DFT results

Crystal	Space group	System	Functional	Remark	Result	measured
Mg6Sb3As	Cm	-	r2SCAN	-	theoretical band gap E_g 0.69 eV	-
Zn5MgS4Te2	P3m1	N_S (site 1 of 4), 25% N doping	PBEsol+U	doubtful: the moment doesn't fit the electron count, so bands are partly filled on this k-mesh	total spin moment per cell 0.640 μ_B; maximum local spin moment 0.446 μ_B	-
PdFeSi4	R-3m	Ag_Pd, 1 out of 4	LDA	-	average DOS within approximately ±0.4 eV of the Fermi level 0.352 states/eV per atom	-
In2Sc2YN5	Immm	Si_N (next to 2 In and 4 Sc), 4% Si doping	PBE0	doubtful	theoretical largest eigenvalue gap in the neighborhood of the Fermi level 1.495 eV	-
GeSi3	R-3m	Ga_Ge, 1 out of 8	MACE-MPA-0 (machine-learned potential)	-	ΔE_sub 0.33 eV	-
InScN2	Pmmn	(010) facet, slab thickness = 6.9 Å	PBE	-	ionisation energy 4.17 eV	-
rutile tin dioxide	-	N_O, biaxial ε_∥ = -0.8% on (001), doping level 1/16	LDA	doubtful: it includes the strain energy of another functional's geometry	ΔE_sub 4.41 eV	-
β-tin nitride	-	-	LDA	doubtful: the gap is so narrow that the bands may be crossed or inverted	theoretical direct gap E_g,dir 0.130 eV	Sn3N4 (γ, spinel, Fd-3m): band gap 1.6 eV (direct, approximate)
Al2GaScSe6	R3	Ga_Al (q = 0) (site 1 of 2), 40-atom host supercell, chemical potentials taken from the elemental phases	r2SCAN	-	E_f 1.10 eV	-
VOClBr	Imm2	two-dimensional structure, 2-layer stack	vdW-DF-C09	doubtful	electron work function 5.51 eV	-
AlAu4	R-3m	(10-11) facet, slab thickness = 10.3 Å	PBEsol	-	electron work function 4.86 eV	-
rutile TiO2	P42/mnm	neutral O vacancy, 24-atom cell	LDA	doubtful	total spin moment per cell 0.418 μ_B; maximum local spin moment 0.101 μ_B	-
MgCdSSe	R3m	(11-20) facet, slab thickness = 8.3 Å	HSE06@PBE	-	theoretical band gap E_g 3.02 eV	-
Ga6N5As	P3m1	-	PBEsol	-	average DOS within approximately ±0.4 eV of the Fermi level 0.113 states/eV per atom	-
Cs2LiCl3	Cmcm	(110) surface, 4.2 Å film	PBE+D3	doubtful: it includes the strain energy of another functional's geometry	surface energy per unit area 0.25 J/m^2	-
AlCo2V	Fm-3m	v_Co (q = 0), 32-atom host supercell, chemical potentials taken from the elemental phases	r2SCAN	-	E_f 2.03 eV	-
LaB4C2	P4/mmm	neutral B-on-C antisite, 28-atom cell, from the pure elements	PBEsol	doubtful: it includes the strain energy of another functional's geometry	E_f -2.20 eV	-
NiMnTe2	R-3m	(11-20) facet, slab thickness = 7.6 Å	PBEsol	-	surface energy per unit area 0.67 J/m^2	-
WNbSe4	C2/m	-	rev-vdW-DF2	doubtful: it includes the strain energy of another functional's geometry	enthalpy of formation -0.67 eV per atom	-
alpha-lithium oxide	-	(110) facet, slab thickness = 8.2 Å	PBE+D3(BJ)	-	E_vac − E_CBM 1.14 eV	-
Co2GeSi	P2_1	(001) facet, slab thickness = 4.5 Å	PBE	-	electron work function 4.58 eV	-
PdAg3	Pm-3m	-	PBEsol	-	theoretical band gap E_g 0.00 eV	-
Na2Li2Ba3SrH12	P-4m2	Mg substituting for Li, 1 in 4	PBE	doubtful	total spin moment per cell 0.330 μ_B; maximum local spin moment 0.019 μ_B	-
TiZrCaSrO6	I-4	-	MACE-MPA-0 (machine-learned potential)	-	enthalpy of formation -3.32 eV per atom	-